Computed values

## La2TiAu4O2 (Ccce)
r2SCAN results
maximum on-site magnetic moment: 0.84 Bohr magnetons
saturation magnetization: 0.00 T
spin polarization ratio at the Fermi energy (absolute value): 0.00 %
magnetic energy difference ΔE = E_other − E_FM (lowest-energy other order): -35 meV per magnetic atom

## Ti3Mn4Al (P4/mmm)
r2SCAN results
maximum on-site magnetic moment: 2.84 Bohr magnetons
saturation magnetization: 0.69 T
spin polarization ratio at the Fermi energy (absolute value): 49 %

## CuCoO(AsO4) (P-1)
r2SCAN+U+rVV10 results
maximum on-site magnetic moment: 2.67 Bohr magnetons
spin polarization ratio at the Fermi energy (absolute value): 100 %

## V4MnFe2 (P4/mmm)
r2SCAN results
maximum on-site magnetic moment: 2.54 Bohr magnetons
saturation magnetization: 0.14 T
spin polarization ratio at the Fermi energy (absolute value): 12 %

## Ti2VMoTe5 (P21/m)
r2SCAN+rVV10 results
maximum on-site magnetic moment: 2.39 Bohr magnetons
saturation magnetization: 0.00 T
spin polarization ratio at the Fermi energy (absolute value): 0.00 %
magnetic energy difference ΔE = E_other − E_FM (lowest-energy other order): -54 meV per magnetic atom

## Y3RuO7 (C2221)
r2SCAN results
maximum on-site magnetic moment: 1.56 Bohr magnetons
saturation magnetization: 0.00 T
magnetic energy difference ΔE = E_other − E_FM (lowest-energy other order): -15 meV per magnetic atom

## Fe4SnSe3S2 (P1)
r2SCAN+rVV10 results
maximum on-site magnetic moment: 3.00 Bohr magnetons
saturation magnetization: 0.00 T
spin polarization ratio at the Fermi energy (absolute value): 0.00 %

## Na4Ni3AuF12 (P21/c)
r2SCAN results
maximum on-site magnetic moment: 1.67 Bohr magnetons
saturation magnetization: 0.00 T
magnetic energy difference ΔE = E_other − E_FM (lowest-energy other order): -31 meV per magnetic atom

## CsVF3 (P63/mmc)
r2SCAN+U results
maximum on-site magnetic moment: 2.21 Bohr magnetons
saturation magnetization: 0.00 T
magnetic energy difference ΔE = E_other − E_FM (lowest-energy other order): -116.4 meV per magnetic atom

## CoPd2ZrO6 (Pmc21)
r2SCAN+U results
remark: the magnetic order is undecided
maximum on-site magnetic moment: 2.59 Bohr magnetons
saturation magnetization: 0.30 T
spin polarization ratio at the Fermi energy (absolute value): 56 %
magnetic energy difference ΔE = E_other − E_FM (lowest-energy other order): 0.0 meV per magnetic atom

## CuTiS2 (P3m1)
r2SCAN results
maximum on-site magnetic moment: 0.78 Bohr magnetons
saturation magnetization: 0.17 T
spin polarization ratio at the Fermi energy (absolute value): 100 %
magnetic energy difference ΔE = E_other − E_FM (lowest-energy other order): 6 meV per magnetic atom

## Fe2Au5As3 (Pm)
r2SCAN+rVV10 results
remark: the magnetic order is undecided
maximum on-site magnetic moment: 3.10 Bohr magnetons
saturation magnetization: 0.14 T
spin polarization ratio at the Fermi energy (absolute value): 6 %
magnetic energy difference ΔE = E_other − E_FM (lowest-energy other order): 4 meV per magnetic atom